Simulation summary

## 4H-silicon carbide, silver dopant on a silicon site, 4H polytype, charge -2, spin 1/2, on the hexagonal site of Si, about C1 symmetry, nucleus: Ag with 4 C at 2.14 to 2.16 Å, part of the defect, 2.15 Å from the atom with the most spin
DD-PBE0 on HSE06 geometries results
remark: transition-metal guests' couplings missed their lab check; the orbital term is left out, and may be large
(A∥ − A_iso)/2 for ¹⁰⁷Ag: -19.7 MHz